Computed values

alpha-quartz SiO2 in P3221, F on O's site next to Mg on Si's site, net spin 1 μB at charge 0 and 0 μB at charge -1; r²SCAN (remark: this method missed its lab check); (−1/0) CTL above the VBM 1.29 eV; (−1/0) CTL below the CBM 5.32 eV
SiH4* → SiH3* + H* on Ta-precovered, Si-terminated TaSi2(10-12) (17.7 Ta/nm²), lateral cell area: 1.53 nm²; harmonic transition-state theory on RPBE//rev-vdW-DF2 (remark: the layer has a lower arrangement that the search missed); log10 of the reactive uptake coefficient per gas-surface collision at T = 300 °C 0.0
reaction of the OH⁻ anion with SiF3–Ge(SiH3)3 (model compound for SiGe) that cleaves the Si–Ge linkage in water, explicit solvation by 3 further H2O, 1 mol dm⁻³ etchant, by an associative mechanism; PBE0-D3(BJ)/SMD//B3LYP-D4 (remark: this method missed its lab check; the change with temperature is unreliable; rough, as its top isn't a saddle; ωB97M-V's barriers for Ge and SiGe are far above those from measured etch rates); log10 of the Eyring rate constant per bond (s⁻¹) at 80 °C and 1 M etchant 5.7
monoclinic HfO2 in P2_1/c, monoclinic, Y_Hf-H_i associate, q = +1, S = 1/2, approximately C1 symmetry; PBEsol on HSE06 geometries; integrated spin density summed over all H sites 0.00 electrons; integrated spin density summed over all Hf sites -0.04 electrons; integrated spin density summed over all O sites 1.05 electrons; integrated spin density summed over all Y sites 0.00 electrons
SiH2Cl adsorbed on Ru/Si-terminated CsCl-type RuSi(110) precovered with 3.1 PF3 per nm², lateral cell area: 0.97 nm²; RPBE//rev-vdW-DF2 (remark: the same calculation in rev-vdW-DF2 missed its lab check on clean surfaces); formation energy E_f with respect to gaseous SiH4, HCl and H2 -1.07 eV; adsorption energy penalty vs. the clean surface (positive = weaker binding) 0.44 eV
3C-SiC, Mn_Si, 3C polytype, charge +1, spin 1, about Td symmetry, nucleus: C with 4 Si at 1.88 to 1.89 Å, 4.75 Å from the atom with the most spin, mean of 12 alike; PBEsol on HSE06 geometries (remark: may be spin-contaminated); A_iso(¹³C) 0.59 MHz; b(¹³C) (where A∥ = a + 2b) -0.12 MHz; spin-up minus spin-down electron count in the atom's Voronoi cell -0.003 electrons
zincblende GaAs in F-43m, cubic, Si_Ga-Va_As associate, q = +1, S = 1/2, approximate Cs symmetry; DD-PBE0 on HSE06 geometries (remark: this charge is never the stable one); integrated spin density summed over all As sites 0.35 electrons; integrated spin density summed over all Ga sites 0.26 electrons; integrated spin density summed over all Si sites 0.39 electrons
O vacancy near the interface of SiO2 on a Si0.75Ge0.25(110) layer strained to the Si lattice, site in the amorphous SiO2 film, 5.1 Å off interface 1, CN = 2 (Si); HSE06 (remark: one site in one model; the carrier is trapped on other atoms nearby; its rebonding leaves an atom further out short of a bond; the defect moves or rebonds away from this site; this method missed its lab check); 29Si isotropic hyperfine interaction at the main spin-bearing atom, charge state +1 -214.6 MHz
α-Al2O3 in R-3c, Ge on Al's site next to Mg on Al's site, charge +1, spin 1/2, about C1 symmetry, nucleus: O with 4 Al at 1.84 to 2.06 Å, 2.73 Å from the atom with the most spin; HSE06 (remark: HSE06, which gave the structure, may spread the hole too far); isotropic hyperfine interaction with the oxygen-17 nucleus -2.65 MHz; electron–nuclear dipolar coupling constant T for ¹⁷O (A∥ = A_iso + 2T) -7.94 MHz; eQV_zz/h at the ¹⁷O nucleus 2.27 MHz; η 0.70; spin-up minus spin-down electron count in the atom's Voronoi cell 0.043 electrons; atomic s spin population ρ_s (PAW sphere) 0.001 electrons
In4AsP3 in P-43m, interstitial Pt, an ordered alloy; r2SCAN+rVV10; shortest Pt–P separation, defect charge +1 2.35 Å; shortest Pt–P separation, defect charge 0 2.41 Å
gaseous ScCl3(OMe2), name: trichloro(dimethyl ether)scandium; binary-encounter-Bethe (BEB) theory on G0W0 levels//ωB97X-D3(BJ) (remark: not checked against measurements); σ_max (total electron-impact ionization) 21.3 Å²; electron energy E_max at peak ionization cross section 72 eV
Hf-substituted wurtzite AlN (cation-site fraction 6.25%) with compensating cation vacancies (cation-site fraction 2.08%), -1% biaxially strained (0001) film, disorder represented by a single Al44Hf3N48 SQS, concerted polarization flip through the flat-layered hexagonal structure; r2SCAN+rVV10 (remark: this method missed its lab check; real films switch at far lower fields); forward-switching intrinsic E_c, from the steepest gradient of the energy–polarization path 34.4 MV/cm; intrinsic E_c from the steepest slope of the path (backward) 34.4 MV/cm
h-BN in P63/mmc, B on N's site next to B on N's site, at the measured lattice, charge -1, spin 1/2, about Cs symmetry, nucleus: B with 2 N at 1.47 to 1.51 Å and 1 B at 1.69 Å, 1.69 Å from the atom with the most spin, mean of 2 alike; r2SCAN on HSE06 geometries; ¹¹B quadrupolar coupling constant C_Q 3.23 MHz; spin-up minus spin-down electron count in the atom's Voronoi cell 0.122 electrons
interstitial H in amorphous Ga-Zn oxide (Ga:Zn = 1:1), 162-atom sample no. 5; HISS + transition-state theory with r2SCAN prefactors (remark: a learned potential made the glass; the activation energy is too high, to judge by measurements); log₁₀(D₀ / cm² s⁻¹) for charge state +1, 100–400 °C -2.5
ZrO2 (bulk) in P21/c, etch reaction ZrO2(s) + 4 CH3COOH(g) → Zr(CH3COO)4(g) + 2 H2O(g); rev-vdW-DF2//r2SCAN+rVV10 (remark: only r2SCAN+rVV10 has a lab check's verdict); overall ΔE per removed atom 0.27 eV
O vacancy near the amorphous Al2O3/amorphous SiO2 interface, distance from interface 2 into the amorphous Al2O3: 0.5 Å; HISS (remark: one site in one model; a metastable level in HSE06; includes a wider rearrangement of the stack; the same calculation in HSE06 missed its lab check); E(+1/0) − E_V, with E_V of amorphous Al2O3 3.65 eV
wurtzite AlN with Zn on 25% of the cation sites and Ge on 25% of the cation sites, stress-free, one quasi-random Al24Zn12Ge12N48 cell, uniform polarization reversal through the layered hexagonal structure; PBEsol (remark: the same calculation in r2SCAN+rVV10 missed its lab check; real films switch at far lower fields); forward-switching intrinsic E_c, from the steepest gradient of the energy–polarization path 38.2 MV/cm; intrinsic E_c from the steepest slope of the path (backward) 35.8 MV/cm
wurtzite GaN in P63mc, F on N's site next to Mg on Ga's site, charge 0, spin 1/2, about C1 symmetry, nucleus: N with 4 Ga at 1.93 to 1.95 Å, 1.95 Å from the atom with the most spin; r2SCAN on HSE06 geometries (remark: this charge is never the stable one; in a test radical the isotropic part was over 25% off the all-electron value); ¹⁴N isotropic hyperfine coupling constant 36.1 MHz; ¹⁴N dipolar HFCC A_dip (A∥ = A_iso + 2A_dip) 3.67 MHz
surface formed when 0.8 O atoms per nm² are added to clean Ge(100) with p(2×2) dimer buckling, recoil ejection of O from the surface, outward normal impulse on an outermost oxygen atom bound to the surface via 2 germanium neighbors, recoil energy 7.036 eV, one trajectory in a 1.28 nm² simulation cell at 0 K; r2SCAN molecular dynamics; normal component of the O kinetic energy after 5.98 fs 6.03 eV; normal component of the O kinetic energy after 12.84 fs 3.90 eV; normal component of the O kinetic energy after 20.2 fs 2.15 eV; normal component of the O kinetic energy after 32.3 fs 1.24 eV; normal component of the O kinetic energy after 47.17 fs 0.85 eV; normal component of the O kinetic energy after 64.37 fs 0.61 eV
bilayer of a-HfO2 on top of a-Al2O3, O atom (bonded to 3 Al at 1.77 to 1.81 Å; 2.0 Å from the defect's centre; 3.0 Å into the amorphous Al2O3 from the interface) at an O vacancy (charge +2; 4.2 Å into the amorphous Al2O3 from the interface) in a stack; r2SCAN ΔSCF on HSE06 geometries (remark: atoms' shifts narrowly missed their lab check; one small model of the interface; includes a wider rearrangement of the stack); O 1s binding energy shift relative to the average inside the defect-free amorphous Al2O3 1.56 eV
2H-AlN, Au_Al, spin state with total moment 2 μB for defect charge +2 and 3 μB for defect charge +1; HISS (remark: a lower electronic state was found; one vibration describes it poorly; such values missed their lab check); Huang–Rhys factor S for relaxation in charge state +2 from the geometry of charge state +1 19; effective phonon energy ħΩ in charge state +2, along the +2/+1 configuration coordinate 36 meV; Huang–Rhys factor S for relaxation in charge state +1 from the geometry of charge state +2 39; effective phonon energy ħΩ in charge state +1, along the +2/+1 configuration coordinate 53 meV; emission linewidth at 0 K for electron capture by the +2 charge state 0.48 eV
amorphous In-Zn mixed oxide with a molar In-to-Zn ratio of 1:1, Zn atom (neighbours O at 1.82, 1.90 and 1.93 Å; nearest metal In at 3.02 Å; 2.03 Å from the defect) at an O vacancy (charge +2; the missing O was bonded to 1 In and 2 Zn; nearest metals Zn at 2.0 Å, In at 2.1 Å, Zn at 2.4 Å, Zn at 3.4 Å and Zn at 3.4 Å); r2SCAN ΔSCF (remark: not checked against measurements; a learned potential made the glass; includes a lasting rearrangement of the glass; without the cell's charged background, about 0.2 eV higher per unit of positive charge); core-electron binding energy shift ΔCEBE of Zn 2p from the Zn mean in the defect-free film 0.90 eV
B-Nb2O5 in C2/c, La on Nb's site; HSE06; shortest La–O separation, defect charge -2 2.20 Å; La dopant offset from the lattice site at q = -2 0.21 Å
N-terminated ε-TaN(10-11) with subsurface interstitial H, 1.2 H atoms/nm², lowest-energy site 2.15–4.3 Å below the surface; RPBE on rescaled rev-vdW-DF2 geometries (remark: the same calculation in rev-vdW-DF2 missed its lab check on pure metals); E_abs = E(host + H) − E(host) − ½ E(H2, gas) 0.75 eV; ΔE relative to on-surface H 1.55 eV
bixbyite Y2O3, N_O-Va_Y associate, charge +2, C1 symmetry, local vibrational mode: the 3rd highest of 3; r²SCAN; fraction of the mode's kinetic energy on one O atom 1.27 Å from the defect N atom 0.42; fraction of the mode's kinetic energy on one O atom 1.26 Å from the defect N atom 0.41; fractional contribution of the defect's nitrogen atom to the kinetic energy of the mode 0.18
gas-phase reaction Rh[MeC(NMe)2](CO)2 + NH2 → Rh(CH3NC(CH3)NCH2)(CO)2 + NH3, Me-amd: N,N'-dimethylacetamidinate; PBE0-D3(BJ)//ωB97X-D3(BJ) (remark: the same calculation in ωB97M-V missed its lab check on activation energies); enthalpy of the doublet transition state relative to the separated reactants at 298 K -28.4 kJ mol⁻¹
vitreous TiSi2O6, reaction Si-O + NH3 → Si-NH2 + H-O of one molecule with one Si-O bond, site-averaged over 3 representative bonds; r2SCAN+rVV10 (remark: this method missed its lab check on reaction energies; a learned potential made the glass; the search is unsure in glasses with a metal; at some sites the attacked bond doesn't fully break; at some sites it includes a lasting rearrangement of the glass); energy of reaction from the separated gas molecule and glass, negative when energetically favored 0.68 eV
a-Si2N2O slab carrying 1.7 NH2, 3.4 OH and 3.4 NH per nm² of surface, etch step (*NH)2(*O)Si(OH) + HF(g) + HF(g) → (*NH)(*O)SiF(OH) + *NH2 + HF(g) (HF breaking the Si-N back bond, with a second HF as the proton's relay), central Si with r(Si–O) = 1.62, 1.66 Å and r(Si–N) = 1.70, 1.73 Å before reaction, scissile bond 1.73 Å, A_cell = 1.18 nm²; r2SCAN+rVV10 (remark: its edge-sharing tetrahedra may be unusually reactive; one patch of a glass that a learned potential made; one site of one small amorphous model; the surface is metastable, as it has a lower form); change in zero-point energy from isolated reactants to isolated products 0.13 eV
amorphous-phase Ga2O3, O atom (bonded to 3 Ga; 3.39 Å from the defect) at an O vacancy with one H 2.3 Å away (charge -1; as H on metal; the missing O was bonded to 3 Ga; the metals nearest to the vacant site are Ga at 1.0 Å, Ga at 1.7 Å, Ga at 3.0 Å, Ga at 3.5 Å and Ga at 3.6 Å); r²SCAN (remark: not checked against measurements; a learned potential made the glass; metals trap two of the electrons; includes a lasting rearrangement of the glass; without the cell's charged background, about 0.2 eV higher per unit of positive charge; with the core hole its sign may differ); O 1s binding energy shift in the initial-state approximation, relative to the O mean in the pristine film 0.03 eV; ΔE_B(O 1s, initial state) with respect to the same site in the defect-free cell -0.43 eV
antipolar orthorhombic (Pbca) ZrO2 doped with 6.25 cat.% Mg, charge-compensated by oxygen vacancies on 3.12% of the O sites, in-plane lattice fixed to the polar phase's (001) plane at -2% biaxial strain, most stable orientation of this phase, one Zr30Mg2O62 special quasirandom structure; r²SCAN (remark: not checked against measurements); energy relative to the monoclinic film 6.3 meV per formula unit
ligand redistribution TaF5(g) + BBr3(g) → TaBrF4(g) + BBr2F(g); CCSD(T)//ωB97X-D3(BJ) (remark: not checked against measurements); enthalpy of reaction at 298 K -31.8 kJ mol⁻¹
amorphous 1:3:2 indium-gallium-zinc oxide, O atom (bonded to 3 Ga and 1 Zn; 2.70 Å from the defect) at an O vacancy with one H 3.6 Å away (charge -1; as H on metal; the missing O was bonded to 1 Ga and 3 Zn; the metals nearest to the vacant site are Zn at 1.2 Å, Ga at 1.6 Å, Zn at 2.4 Å, Ga at 3.0 Å and Ga at 3.5 Å); r²SCAN (remark: not checked against measurements; a learned potential made the glass; metals trap two of the electrons, and in HSE06 such forms are almost never as stable as charge +1; without the cell's charged background, about 0.2 eV higher per unit of positive charge; with the core hole its sign may differ); O 1s binding energy shift in the initial-state approximation, relative to the O mean in the pristine film 0.29 eV; ΔE_B(O 1s, initial state) with respect to the same site in the defect-free cell 0.02 eV